Calculated properties

Calculations on La4Au2Ag3(11-20) surface (P-3m1, #164) (10.2 Å slab) with GGA-PBEsol yield a surface energy of 0.92 J/m2.
Calculations on Ca12Ag11PdAl18 (Cm) with SCAN+rVV10 yield a DOS near E_F (about ±0.4 eV) of 0.458 states/eV per atom.
Calculations on the (110) surface of Al2AsBi (I-42d) (6.4 Å film) with rev-vdW-DF2 (remark: doubtful: it includes the strain energy of another functional's geometry) yield a surface energy of 0.69 J/m2.
Calculations on a Cl-on-S substitution (next to 2 Pd and 1 Pt) in PtPdS4 (C2/m, #12) (1 out of 24) with DFT-LDA (remark: doubtful: the moment doesn't fit the electron count, so bands are partly filled on this k-mesh) yield a theoretical maximum gap around the Fermi energy of 0.373 eV and a theoretical energy of the lowest unoccupied state relative to the highest occupied state of 0.000 eV.